{"formula": "Cr1 Cs1 S7 Sb2", "sg": "C2", "xc": "DFT (LDA)", "largest spin moment on one atom [μB]": 2.915}